First-principles data

AlHf (P-6m2), uniaxial strain ∥ [1-100]: +1%; PET-OMat-S (machine-learned potential); volume 19.7 Å³/atom
Li6ZnCl8 (Fm-3m); PBE (remark: doubtful: it includes the strain energy of another functional's geometry); formation energy -1.68 eV/atom
rock-salt ZrN (Fm-3m); PBE (remark: doubtful); mean Fermi velocity 10.11 10⁵ m/s
PtAgCu4 (Cm); PET-OMat-S (machine-learned potential); bulk modulus 146 GPa
Mg2GaAl3O8 (C2/m); PBE; formation energy -2.73 eV/atom
Ni6Pd (R-3); PBE; density of states within about 0.2 eV of the Fermi level 1.712 states/eV per atom; spin polarisation near the Fermi level -80.07 %; largest spin moment on one atom 0.688 μB
ordered AlP0.75As0.25 (Amm2); MACE-MPA-0 (machine-learned potential); shear modulus (Hill average) 42.40 GPa; Young's modulus (Hill average) 110.7 GPa; Poisson's ratio (Hill average) 0.305; Vickers hardness (empirical estimate) 6.402 GPa; longitudinal speed of sound in a polycrystal 7.493 km/s; transverse speed of sound in a polycrystal 3.969 km/s
ordered SnS0.5Te0.5 (P4/mmm), in the unit cell of Pb2STe; PBE; mean distance to the nearest neighbour 3.157 Å; mean distance from the Sn site to its 6 nearest neighbours 3.157 Å